DFT results

Q: What does DFT-r2SCAN give for Al$_{2}$CoTa(110) [P4/mmm] (12.0 Å thick)?
A: The work function is 4.48 eV.

Q: What does DFT-HSE06 give for a (110) slab of HgSb$_{2}$ (t ≈ 10 Å, outermost Sb atoms replaced with As)?
A: The work function is 4.79 eV.